MgH(OH)⁻(g) → Mg(OH)(g) + H⁻(g)
functional: ωB97M-V//ωB97X-D3(BJ)
remark: not checked against measurements
ΔE of dissociation at 0 K: 2.37 eV

oxygen vacancy in an O-rich Mo(110)/m-HfO2(010)/Mo(110) stack (5.6 additional O per nm²), in m-HfO2, 4.3 Å from the outermost atomic plane of the electrode at interface 2, coordinated by 4 Hf, 9.4×10¹³ cm⁻²
functional: r2SCAN meta-GGA
remark: one site in one model; only metastable here; only its sign was checked against measurements
change in the barrier to electrons at the gate electrode (positive when the effective work function goes up): -0.02 eV

O vacancy (V_O) in an MIM stack of monoclinic ZrO2(010) with TiN(001) electrodes, 5.5 more O atoms/nm², 2.0 Å from the outermost electrode layer at interface 2, site with 1 Ti + 2 Zr nearest neighbours, areal density 9.2×10¹³ cm⁻²
functional: DFT (PBEsol)
remark: one site in one model; the defect moves or rebonds away from this site
Bader electrons gained by the electrode from the defect: 0.93

gaseous Ir(hfac)(C2H4), name: (ethylene)(hexafluoroacetylacetonato)iridium
functional: ωB97M-V//ωB97X-D3(BJ)
remark: not checked against measurements
ionisation energy (vertical): 7.77 eV
adiabatic ionization energy (AIE): 7.66 eV
vertical first electron affinity: 1.36 eV
adiabatic electron affinity: 1.93 eV
VDE of the anion: 2.23 eV

SrHfO3 perovskite (1 Sc replacing Hf, 1 H interstitial, 8-f.u. cell), most stable configuration found, fully relaxed, P1 symmetry, pseudocubic a ≤ b ≤ c
functional: PBEsol on r2SCAN+rVV10 geometries
remark: not checked against measurements
⟨Z*aa⟩ of Sr: 2.52 e
mean Born charge of strontium in the b direction: 2.51 e
mean strontium Born dynamical charge along c: 2.48 e
⟨Z*aa⟩ of Hf: 5.67 e
mean Born charge of hafnium in the b direction: 5.69 e
mean hafnium Born dynamical charge along c: 5.59 e

TiN(111), with a full layer of NH in the places of the next N versus amorphous SiO2 with 4.1 OH per nm², initial uptake of MoCl5 after the inhibitor (dimethylamino)trimethylsilane (100 Pa; a layer with a one-molecule gap in each cell wherever it stays), precursor at 10 Pa
functional: transition-state theory on r2SCAN+rVV10 (no better than guessing on published processes)
remark: this method missed its lab check on sticking probabilities; first steps on ideal surfaces, not a film's selectivity; one patch of a glass that a learned potential made; the slab has a lower form; this approach missed its lab check on selectivity
log10 of the uptake rate on NH-covered TiN over that on SiO2 (250 °C): 6.2

interstitial O in amorphous In-Zn oxide (In:Zn = 1:2), at a site where it rests at charge 0 as a peroxide ion, with O bonded to Zn at 1.97 Å, Zn at 2.08 Å, and O bonded to In at 2.13 Å, In at 2.23 Å, Zn at 2.42 Å, Fermi level at the conduction band minimum, against ½O2
functional: r2SCAN meta-GGA
remark: a learned potential made the glass; not checked against measurements, and a related check on crystals missed; a single hole may be bound too weakly; one site in one model
energy of formation for charge state -1: 0.74 eV

Si0.5Ge0.5(100)-(2×1) surface, each dimer atom capped by one H, etch step (*Ge)2(*SiH)Ge(OH) + H2O(g) + H2O(g) → (*Ge)2Ge(OH)2 + *SiH2 + H2O(g) (H2O breaking the Ge-Si dimer bond, with a second H2O as the proton's relay), periodic surface cell, 1.22 nm² in area
functional: r2SCAN+rVV10
remark: not checked against measurements; one random arrangement of the alloy
co-adsorption energy of both molecules before reaction (negative if bound): -0.92 eV
E_rxn, isolated reactants to isolated products: -0.41 eV
reaction energy before product desorption, relative to the separated reactants: -0.67 eV
E_des of the gaseous product: 0.27 eV

Ru(0001), with a quarter layer of O in hcp hollows (2×2), surface O atom (bonded to Ru, and to Si of the adsorbate; 0.9 Å above the adsorbate-free surface's top heavy atom) beside reacted SiH3 (split into SiH2 (on O and Ru) and H (on Ru)), coverage 0.99 per nm²
functional: r2SCAN on r2SCAN+rVV10 geometries
remark: other products may be lower
O Bader charge (ground state): -1.31 e
QTAIM charge of O in the presence of the core hole, including the hole's charge: -0.85 e

gaseous LaCl(NHMe), name: chloro(methylamido)lanthanum
functional: ωB97M-V//ωB97X-D3(BJ)
remark: not checked against measurements
adiabatic ionization energy (AIE): 5.19 eV

decomposition of *CHNH2 to *NH2 and *CH over Al3Ta(110)
functional: non-spin-polarized r2SCAN+rVV10//rev-vdW-DF2
remark: the same calculation in rev-vdW-DF2 missed its lab check; these minima needn't be the lowest
forward activation energy from the local minimum immediately preceding the transition state: 0.727 eV
reverse Ea from the product-side minimum next to the TS: 1.788 eV

freestanding (110)-oriented rutile TiO2 (P42/mnm) film 6 cation layers thick, 2×1 surface cell, no adsorbates
functional: one-shot HSE06 on r2SCAN+rVV10 orbitals and geometries
remark: not checked against measurements; these methods wrongly put other TiO2 phases below rutile
relative energy with respect to the bulk rutile phase (P42/mnm): 98.4 meV per cation

amorphous In-Ga-Zn-O (In:Ga:Zn = 1:3:6), In atom (neighbours O at 2.05, 2.21, 2.24 and 2.30 Å; H at 1.72 Å; nearest metal Zn at 3.02 Å; 1.72 Å from the defect) at an O vacancy holding two H (charge 0; as two H on metals; the missing O was bonded to 1 In, 1 Ga and 2 Zn; nearest metals Ga at 1.8 Å, Zn at 1.8 Å, Zn at 2.5 Å, In at 2.9 Å and Zn at 3.5 Å)
functional: LAK ΔSCF on r2SCAN geometries
remark: not checked against measurements; a learned potential made the glass; includes a lasting rearrangement of the glass
In 3d chemical shift in binding energy, referenced to the average of all In sites in the defect-free film: 0.13 eV

an extra Ga atom in hydrogenated amorphous silicon carbonitride (SiCN:H) with 39% H, Fermi level at mid-gap
functional: r2SCAN+rVV10 on r2SCAN geometries
remark: not checked against measurements; the glass is a bond-switching model
preferred charge state: 1 e

bare RuAl(110) surface, surface Ru atom (bonded to 6 Al and 4 Ru, and to Ti of the adsorbate; 0.1 Å below the adsorbate-free surface's top heavy atom) beside intact adsorbed Ti(OMe)4, areal coverage of 1.00 per square nanometer
functional: r2SCAN ΔSCF on r2SCAN+rVV10 geometries
remark: its lab check passed, but had no case like this; its calibration, in a metal, may not carry over
Fermi-referenced Ru 3d5/2 XPS binding energy calibrated to a single measured peak: 278.80 eV

pseudomorphic Mg on bare TiN(100), 3 monolayers
functional: r2SCAN+rVV10
WF: 3.69 eV
d_min(first layer–N_sub): 2.17 Å
size of the outermost atomic layer's Hirshfeld spin moment, per atom: 0.00 Bohr magnetons

gold (space group Fm-3m), Os on Au's site at the intrinsic stacking fault on (111)
functional: r2SCAN meta-GGA
remark: not checked against measurements
ΔE_seg (site adjacent to the fault plane, nearest position, negative = segregation favored): 0.117 eV
segregation energy at the lowest-energy site near the fault (negative = bound): 0.010 eV

wurtzite-type ZnO with magnesium on 25% of the cation sites, filling adjoining basal planes sequentially, Zn36Mg12O48 cell relaxed to zero stress, spatially uniform P reversal passing through the layered hexagonal configuration
functional: DFT (PBEsol)
remark: not checked against measurements
activation barrier for ferroelectric switching: 73.0 meV per formula unit
ΔE between final and initial polarization states, E_final − E_initial, with dopants kept on their original sites: 0.0 meV per formula unit

gaseous RuCp(CO), name: carbonyl(cyclopentadienyl)ruthenium
functional: B2GP-PLYP-D3(BJ)//ωB97X-D3(BJ)
remark: not checked against measurements; spin-contaminated
VDE of the anion: 1.63 eV

CsK2 (space group P6_3/mmc), r2SCAN-relaxed structure
functional: LAK + Boltzmann transport with a constant mean free path
remark: the same calculation in r2SCAN missed its lab check
ordinary Hall coefficient for B ∥ a and ωcτ ≪ 1 at 295 K (RH < 0 for electrons): -6.95 ×10⁻¹⁰ m³/C
initial slope dρ_H/dB of the ordinary Hall resistivity at 295 K for B ∥ c (negative if electron-like): -0.113 ×10⁻¹⁰ m³/C
direction-averaged initial slope dρ_H/dB of the ordinary Hall resistivity at 295 K (negative if electron-like): -4.67 ×10⁻¹⁰ m³/C

amorphous Ga-Zn oxide (Ga:Zn = 1:1), Zn atom (neighbours O at 1.81, 1.90 and 1.90 Å; nearest metal Zn at 2.92 Å; 2.35 Å from the defect) at an O vacancy (charge +2; the missing O was bonded to 1 Ga and 3 Zn; nearest metals Zn at 2.0 Å, Zn at 2.3 Å, Zn at 2.5 Å, Ga at 3.2 Å and Ga at 3.2 Å)
functional: r2SCAN meta-GGA
remark: not checked against measurements; a learned potential made the glass; includes a lasting rearrangement of the glass; without the cell's charged background, about 0.2 eV higher per unit of positive charge; with the core hole its sign may differ
ΔEB(Zn 1s, initial state) with respect to the pristine-film Zn average: 1.03 eV
initial-state zinc 1s core-electron binding energy minus that of the same atom without the defect: 1.36 eV

NEt3 adsorbed on W(110), with half a layer of O in threefold hollows (2×1), coverage 0.88 per nm², intact
functional: r2SCAN+rVV10
Q_Bader(adsorbate), net: 0.18 e
Δφ upon adsorption: -0.92 eV

gaseous AsH2(NEtMe)⁻, doublet, anion of: (ethylmethylamino)arsine
functional: ωB97X-D3(BJ)
remark: the ion is at best metastable
r(As-H) (center to ligand): 1.525 Å
distance between As and N: 2.524 Å
H-As-H bond angle: 93 degrees
smallest H–As–N bond angle: 83 degrees
largest angle subtended at As by H and N: 87 degrees

reaction Rh(acac)(CO)2* → Rh(CO)2* + acac* on Rh(111) precovered with 10.2 O per nm², 1.57 nm² cell, acac: acetylacetonate
functional: harmonic transition-state theory on rev-vdW-DF2
remark: this method missed its lab check on clean surfaces' barriers; a lower path may have been missed; may be too fast, as any rise to the separated fragments isn't counted
decadic logarithm of the forward rate coefficient in s⁻¹ at 200 °C: 5.8
decadic logarithm of the forward rate coefficient in s⁻¹ at 300 °C: 7.1
decadic logarithm of the forward rate coefficient in s⁻¹ at 400 °C: 8.0